Au (Fm3̄m, cubic), N bound to a monovacancy, equilibrium vacancies, 1 bar NH₃ + 1 bar H₂, compound formation excluded by r²SCAN (remark: not checked against measurements) => log10 of the solubility in N atoms per host atom (100 °C) -62.8, log10 of the solubility in N atoms per host atom (400 °C) -33.7, log10 of the solubility in N atoms per host atom (800 °C) -20.0